{"compound": "GaO", "space_group": "Immm", "method": "r2SCAN", "effective mass of holes in the c direction [m₀]": 0.22, "effective mass of holes in the b direction [m₀]": 1.5, "hole effective mass along a [m₀]": 8.3}
{"compound": "Ti3Si4", "space_group": "#63", "method": "r2SCAN", "CIELAB lightness": 77, "CIELAB a* (+ red, − green)": 2, "CIELAB yellow-blue coordinate b*": 3, "chroma (C*ab)": 4}
{"compound": "SnMnTlCl5", "space_group": "#15", "method": "r²SCAN+U+rVV10", "cell volume per atom [Å^3/atom]": 30}
{"compound": "Cr2AgCs3O8", "space_group": "#164", "method": "r2SCAN", "formation energy per atom [eV atom⁻¹]": -1.9}
{"compound": "ZnCuAgF6", "space_group": "#15", "method": "r²SCAN+U", "minimum copper–fluorine bond distance d_min [Å]": 1.91, "minimum zinc–fluorine bond distance d_min [Å]": 2.00, "minimum silver–fluorine bond distance d_min [Å]": 2.08}
{"compound": "LiTlNbF6", "space_group": "P-31c", "method": "HSE06", "calculated band-gap energy [eV]": 2.4}
{"compound": "PtNi2Ge", "space_group": "#123", "method": "r2SCAN", "R(450 nm) [%]": 61, "R(550 nm) [%]": 67, "R(633 nm) [%]": 68, "R(650 nm) [%]": 69}
{"compound": "CuPt6Sb", "space_group": "#123", "method": "r2SCAN", "orbital-resolved DOS at EF for Pt 5d (eV⁻¹ per Pt atom)": 0.86, "orbital-resolved DOS at EF for Cu 3d (eV⁻¹ per Cu atom)": 0.29, "orbital-resolved DOS at EF for Sb 5s (eV⁻¹ per Sb atom)": 0.023, "orbital-resolved DOS at EF for Sb 5p (eV⁻¹ per Sb atom)": 0.094}